LDA+U gives CoS2Cl2 in C2/m a hole effective mass (harmonic mean over directions) of 0.903 mₑ. PBEsol gives Au3CuNi2Pt6Co4 in P1 an atomic volume of 14 Å^3/atom.